Task: estimate the PBEsol result for tetragonal Ca2Rh(101) (I4/mcm) (thickness t = 9.2 Å).
Answer: calculated band gap 0.00 eV

Q: What does MS0 give for Ta2RuPt (I4/mmm)?
A: The calculated band gap is 0.00 eV.

Q: What does HISS give for tetragonal dicobalt boride (I4/mcm)?
A: The calculated band gap is 0.00 eV.
As measured, it has a band gap of 0 eV (a metal, no gap).

Task: estimate the HSE06 result for trigonal ordered Si0.5Sn0.5 (P-3m1).
Answer: calculated band gap 0.90 eV

Task: estimate the PBEsol result for Y3BiTe2 (C2/m).
Answer: calculated band gap 0.00 eV

Q: What does WC give for Zr6MnBi2 (P-62m)?
A: The calculated band gap is 0.00 eV.

Q: What does HSE06 give for orthorhombic Cu2S2SiTe2Zn (Fmm2)?
A: The calculated band gap is 1.03 eV.

Task: estimate the HSE12s result for trigonal Ge2MgSrZn2 (P-3m1).
Answer: calculated band gap 0.00 eV

Q: What does HSE06 give for Zr2Ir3In2 (Cm)?
A: The calculated band gap is 0.00 eV.

Q: What does PBEsol give for monoclinic AuCu2GaMg4 (C2/m)?
A: The calculated band gap is 0.00 eV.

Q: What does r2SCAN+D3(BJ)-ATM give for the (100) surface of Ag8In (I4/mmm) (13.0 Å film)?
A: The calculated band gap is 0.00 eV.

Task: estimate the r²SCAN result for hexagonal CuYZn(10-10) (P-62m) (thickness t = 12.2 Å).
Answer: calculated band gap 0.00 eV